First-principles data

Pt$_4$InGa (P$\bar{6}$m2), on the lattice of Ni4InGa / DFT (PBE) / DOS within ~0.2 eV of E$_F$: 0.251 states/eV per atom
W2GeSi3 (Amm2), -1.5% biaxial strain in the (001) plane / DFT (PBE) / DOS within ~0.2 eV of E$_F$: 0.127 states/eV per atom